Calculated properties

We ran HSE on a (100)-oriented NaNiO<sub>2</sub> surface (#59) (8.4 Å film) and found that its largest spin moment on one atom is 1.593 μB.
When substitutional Ga on the Cd site in wurtzite-stannite Cu<sub>2</sub>CdSiS<sub>4</sub> (1 in 4) is calculated with r²SCAN+D3(BJ), the net spin moment of the cell is 1 μB and the largest spin moment on one atom is 0.243 μB.
When a (010) film of SrRuSi2 (about 8 Å thick (on the ordered crystal's own axes), with Fe for the outermost Ru) is calculated with GGA-PBEsol, the magnetic moment is 0.20 μB per atom.
We ran PBEsol+SOC on the (11-20) surface of TlMnAsI6 (P312) (7.3 Å film) and found that its largest spin moment on one atom is 4.207 μB and its largest orbital moment on one atom, in size is 0.028 μB.
We ran WC on BaSrCaRuO<sub>6</sub> (#216) (remark: not the ground state) and found that its volume is 14.0 Å³ per atom.
When a neutral Pb-on-S antisite (site 2 of 3) in Pb3SnS4 (Pmm2) (32-atom cell, from the pure elements) is calculated with r²SCAN (remark: doubtful), the formation energy is 2.57 eV.
We ran SevenNet-l3i5 (machine-learned potential) on ZrNiSi<sub>2</sub> (#63) and found that its volume is 14.7 Å³ per atom.
When Fe<sub>2</sub>Co<sub>3</sub>Ge (#164) is calculated with PET-OMat-S (machine-learned potential), the volume is 11.7 Å³ per atom.